DFT results

When a Zn atom (with a share of the trapped electrons; neighbours O at 1.94, 2.14 and 2.19 Å; nearest metal In at 2.58 Å; 3.68 Å from the defect) at interstitial H (charge -1; as a hydroxyl; nearest metals Ga at 2.5 Å, Ga at 2.5 Å, Zn at 2.6 Å, Zn at 3.0 Å and In at 3.3 Å) in amorphous InGaZnO4 is calculated with LAK on r2SCAN geometries (remark: such values missed their lab check; a learned potential made the glass; it may ionize in a larger cell; metals trap two of the electrons, and in HSE06 such forms are almost never as stable as charge +1; includes a lasting rearrangement of the glass), the ⁶⁷Zn quadrupole coupling constant (C_Q) is -22.5 MHz and the EFG asymmetry parameter η is 0.82.